Simulation summary

[PBE+D3(BJ)] In₂Ag₂SeTe₃ (space group Pm), 50% unlike-species pairs, Pm ordering (remark: doubtful: it includes the strain energy of another functional's geometry): enthalpy of formation = -0.17 eV/atom
[PBE] MoReS4, sheet, -1.6% biaxial strain in its plane: WF = 4.49 eV
[PBE+D3(BJ)] GaB₃N₂P₂ (space group Cm), -2% equibiaxial strain in (001): mean density of states in a window of roughly ±0.4 eV centred on E_F = 0.092 states/eV per atom, energy difference ΔE with respect to the unstrained lattice = 9.162 meV atom⁻¹, mean in-plane stress (negative in compression) = -6.903 GPa
[PBE+D3(BJ)] SnSSe (space group I2₁2₁2₁): calculated minimum vertical band gap = 1.292 eV